First-principles data

Calculations on tetragonal Ga$_5$CuRu$_4$ in P4/mmm with r2SCAN meta-GGA yield a volume per atom of 13.4 A^3/atom.